When Na1 O6 Sc1 Ti2 (space group R3, No. 146) is calculated with HSE06, the volume is 10.9 Å³ per atom.